Calculated properties

With r2SCAN+U, we obtain for F3 In1 (R-3c) a total magnetic moment per atom of 0.00 μ_B/atom.
Calculations on CdI2-type CoBr2 with r2SCAN+rVV10 yield a density of 5.00 g/cm³, an E_hull (compound itself excluded from the hull) of -182 meV per atom and an atomization energy per atom of 3.28 eV atom⁻¹. As measured, it has a density of 4.909 g/cm³ (hexagonal, 298 K) and a cohesive energy of 3.1 eV per atom.
With r2SCAN meta-GGA, we obtain for Tl3MnFeSe4 (C2) a formation energy of -0.58 eV atom⁻¹.
With HSE06 hybrid DFT, we obtain for O7 Pb1 Rb2 Ta2 (I4/mmm) a calculated smallest direct gap of 4.34 eV.